AlTl2NaF6 (space group Fm-3m, cubic), neutral thallium antisite on the aluminum site, 40-atom cell, μi = μi(pure element) / PET-OMat-S (machine-learned potential) / E_f 7.7 eV
SnCuBa (space group P-6m2, hexagonal), neutral copper antisite on the tin site, 24-atom cell, μi = μi(pure element) / hybrid DFT (HSE06) (remark: doubtful: it includes the strain energy of another functional's geometry) / E_f 1.4 eV
Ga4RhIr2 (space group I4/mmm, tetragonal), neutral rhodium antisite on the iridium site, 28-atom cell, μi = μi(pure element) / hybrid DFT (HSE06) (remark: doubtful: it includes the strain energy of another functional's geometry) / E_f -0.7 eV
Ti3ZrTe8, neutral zirconium antisite on the titanium site in a sheet, 36-atom cell, μi = μi(pure element) / DFT (r2SCAN) / E_f -0.6 eV